Q: What does transition-state theory on optB88-vdW//r²SCAN+rVV10 give for the reaction C2H5S* + H2O → C2H6S + OH* at a full inhibitor layer of diethyl sulfide (bound by Et2S → C2H5S* + C2H5*; 2.5 per nm²) on bare Ru(0001) surface (1.57 nm² surface unit cell, gas-phase pressure of 10 Pa) (remark: r2SCAN+rVV10 missed its lab check on layers' densities and losses; the reference surface relaxed to a lower form)?
A: The Arrhenius activation energy at 250 °C, relative to the adsorbed state is 0.85 eV, the log10 of the surface reaction rate constant relative to the adsorbed state, k in s⁻¹, T = 250 °C is 4.1, the log10(k_−1/s⁻¹) for the reverse step at 250 °C is 12.3, the Arrhenius desorption energy E_des of the gaseous product, T = 250 °C is 1.17 eV, the log10 of the first-order rate constant for desorption of the gaseous product in s⁻¹ at 250 °C is 6.6 and the log10 of the reactive sticking coefficient at 250 °C is -15.3.

Task: estimate the transition-state theory on optB88-vdW//r²SCAN+rVV10 result for the reaction [C2H3O2]* + Mo(PhEt)2 → [C2H3O2]Mo(PhEt)* + PhEt (Mo(PhEt)2 = bis(ethylbenzene)molybdenum) at a full inhibitor layer of acetic acid (bound by AcOH + OH* → C2H3O2* + H2O; 5.4 per nm²), less one molecule per cell, on a-Al₂O₃ with a surface OH coverage of 7.2 per nm² (1.11 nm² surface unit cell, gas-phase pressure of 10 Pa) (remark: not checked against measurements; a higher saddle may lie on the way; an unconfirmed saddle; one patch of a glass that a learned potential made; the reference layer relaxed to a lower form; the slab has a lower form; with estimated vibrations).
Answer: base-10 logarithm of the per-site net rate in s⁻¹ at 150 °C, assuming no competing reactions -8.1 and base-10 logarithm of the per-site net rate in s⁻¹ at 250 °C, assuming no competing reactions -6.8